Task: estimate the r2SCAN result for manganese at a substitutional site in fcc cobalt metal (doped with 12.5% manganese).
Answer: density of states N(E) averaged over approximately E$_F$ ± 0.4 eV 0.694 states/eV per atom, spin polarization near the Fermi level -51.41 %, net magnetic moment of the simulation cell (spin only) 15.38 μ_B and maximum local spin moment 3.074 μ_B

Task: estimate the r2SCAN result for TaMo$_2$NbS$_8$ (space group P-6m2, hexagonal).
Answer: density of states N(E) averaged over approximately E$_F$ ± 0.4 eV 0.330 states/eV per atom

Q: What does WC give for Ta substituting for Ti in CrTiN2 (space group R-3m) (1 in 7)?
A: The density of states N(E) averaged over approximately E$_F$ ± 0.4 eV is 0.375 states/eV per atom, the spin polarization near the Fermi level is -22.31 %, the net magnetic moment of the simulation cell (spin only) is 13.94 μ_B and the maximum local spin moment is 2.317 μ_B.

Task: estimate the WC result for Zn substituting for Ga in AuGaO2 (space group P63/mmc) (12.5% Zn).
Answer: density of states N(E) averaged over approximately E$_F$ ± 0.4 eV 0.155 states/eV per atom

Q: What does LDA give for Ta substituting for Ti (site 2 of 2) in WTi3C4 (space group R-3m) (1 in 12)?
A: The density of states N(E) averaged over approximately E$_F$ ± 0.4 eV is 0.307 states/eV per atom.

Task: estimate the r2SCAN result for SnPb2SiGe4 (space group Amm2).
Answer: density of states N(E) averaged over approximately E$_F$ ± 0.4 eV 0.125 states/eV per atom

Task: estimate the PBE result for Hf$_2$CN (space group C2/m, monoclinic).
Answer: density of states N(E) averaged over approximately E$_F$ ± 0.4 eV 0.308 states/eV per atom

Q: What does PBEsol give for a neutral tin-site vacancy in Nb$_2$CSn MAX phase (space group P6$_3$/mmc, hexagonal) (simulation box of 32 atoms)?
A: The density of states N(E) averaged over approximately E$_F$ ± 0.4 eV is 0.510 states/eV per atom.

Q: What does PBEsol give for Al$_5$N$_2$P$_2$As (space group R3m, rhombohedral)?
A: The density of states N(E) averaged over approximately E$_F$ ± 0.4 eV is 0.072 states/eV per atom.

Q: What does PBEsol give for Si substituting for P (site 1 of 2) in Nb4AsP3 (space group C2) (16.7% Si) (remark: doubtful: the average over energy may be far from the value at the Fermi level itself, and can even change the other way)?
A: The density of states N(E) averaged over approximately E$_F$ ± 0.4 eV is 0.357 states/eV per atom.

Q: What does PBEsol give for Zr3VC4 (space group Pm-3m)?
A: The density of states N(E) averaged over approximately E$_F$ ± 0.4 eV is 0.348 states/eV per atom.

Q: What does LDA give for a cadmium-for-vanadium substitution in VSc$_2$N$_3$ (space group P-3m1, trigonal) (sublattice concentration 1/4)?
A: The density of states N(E) averaged over approximately E$_F$ ± 0.4 eV is 0.317 states/eV per atom.